1. alpha-SnO: optB86b-vdW total magnetic moment per atom 0.00 μB per atom
2. Y₂NI₂F [Pccm]: r²SCAN+D4 total magnetic moment per atom 0.00 μB per atom
3. Mn₈FeGe [P4/nmm]: DFT (r2SCAN) total magnetic moment per atom 0.91 μB per atom
4. RbNiO₂ [I4̄2d]: DFT (r2SCAN) total magnetic moment per atom 0.00 μB per atom
5. KPdCrF6 [Pmmm]: r²SCAN+U total magnetic moment per atom 0.00 μB per atom
6. NaFe₂O₃ [C2/m]: r²SCAN+U total magnetic moment per atom 0.00 μB per atom
7. Cs₂PbHgF₆ [Fm3̄m]: hybrid DFT (HSE06) total magnetic moment per atom 0.00 μB per atom
8. MgHfO₃ [R3̄]: r²SCANh total magnetic moment per atom 0.00 μB per atom